Formula, Space group, Case, Functional, Result
NbMo4SSe9, -, "point defect Nb_Mo× (next to 6 Se) in a sheet, supercell size: 30 atoms", r2SCAN+SOC, density of states within about 0.4 eV of the Fermi energy 0.444 states/eV per atom
YVO4, "I41/amd, tetragonal", "point defect Rh_Y, 1 out of 6", DFT (PBEsol), theoretical HOMO-LUMO gap 0.635 eV